{"formula": "amorphous gallium zinc oxide with an atomic Ga:Zn ratio of 1:2", "case": "O atom (bonded to 2 Ga and 1 Zn; 3.80 Å from the defect) at interstitial H (charge -1; as a hydroxyl; nearest metals Zn at 2.4 Å, Zn at 2.6 Å, Zn at 2.6 Å, Zn at 2.6 Å and Zn at 2.7 Å)", "xc": "HSE06 on r2SCAN geometries", "remark": "such values missed their lab check; a learned potential made the glass; metals trap two of the electrons, and in HSE06 such forms are almost never as stable as charge +1; includes a lasting rearrangement of the glass", "¹⁷O quadrupolar coupling constant C_Q [MHz]": 4.92}
{"formula": "amorphous In-Ga oxide (In:Ga = 2:1)", "case": "O atom (bonded to 2 In and 2 Ga; 3.79 Å from the defect) at an O vacancy (charge +2; the missing O was bonded to 1 In and 2 Ga; nearest metals Ga at 2.1 Å, In at 2.2 Å, Ga at 2.6 Å, Ga at 2.8 Å and In at 3.6 Å)", "xc": "LAK on r2SCAN geometries", "remark": "such values missed their lab check; a learned potential made the glass; includes a lasting rearrangement of the glass", "¹⁷O quadrupolar coupling constant C_Q [MHz]": 1.69}